Crystal  Space group  Method  net magnetic moment μ [μB per atom]
strontium beryllium oxide (Sr<sub>2</sub>Be<sub>3</sub>O<sub>5</sub>)  P321, trigonal  DFT-r2SCAN  0.00
rubidium iron palladium selenide (Rb<sub>2</sub>FePd<sub>2</sub>Se<sub>4</sub>)  Fmmm, orthorhombic  r2SCAN+rVV10  0.00